First-principles data

MACE-MPA-0 (machine-learned potential) predicts that Hf3TiO8 (I-42m) has a formation energy of -3.56 eV per atom.
rev-vdW-DF2 gives TiPtS₂Se₂ (P2/m, No. 10) (remark: doubtful: it includes the strain energy of another functional's geometry) a formation energy of -0.79 eV per atom.
PBE+D3(BJ) gives Al₈Se₅S₃ (P3m1, No. 156) a formation energy of -0.75 eV per atom.
SevenNet-l3i5 (machine-learned potential) gives GaNbC₂ (P6₃mc, No. 186) a formation energy of 0.29 eV per atom.
DFT (PBE) predicts that VRuSi (Ima2) has a formation energy of -0.52 eV per atom.
r2SCAN meta-GGA predicts that Mo₆C₅ (C2/m, No. 12) has a formation energy of -0.01 eV per atom.
DFT (PBEsol) predicts that AuCuAs (P4/nmm, No. 129) has a formation energy of 0.15 eV per atom.
DFT (PBEsol) gives Sr2SO (P4/mmm) a formation energy of -2.28 eV per atom.
PBE+D3(BJ) predicts that SnGeS2Se2 (P-3m1) has a formation energy of -0.34 eV per atom.
DFT (PBE) predicts that CoNi₂Cu (Cmmm, No. 65) has a formation energy of 0.06 eV per atom.
r2SCAN+rVV10 predicts that a sheet of Mo2SeS3 (remark: doubtful: it includes the strain energy of another functional's geometry) has a formation energy of -0.90 eV per atom.
SevenNet-0 (machine-learned potential) predicts that Si₂GeP₄ (P2₁/m, No. 11) has a formation energy of 0.04 eV per atom.
DFT (PBE) predicts that a nanosheet of CdAs₂SnS₆ (remark: doubtful: it includes the strain energy of another functional's geometry) has a formation energy of -0.16 eV per atom.
PW91 gives Ta₃W₄Ag (Pm, No. 6) (remark: doubtful: it includes the strain energy of another functional's geometry) a formation energy of 0.15 eV per atom.
PBE+D3(BJ) gives WMo₃Se₈ (Pm, No. 6) a formation energy of -0.54 eV per atom.
DFT (PBE) predicts that SrCaAl₂O₆ (P4/mmm, No. 123) has a formation energy of -2.59 eV per atom.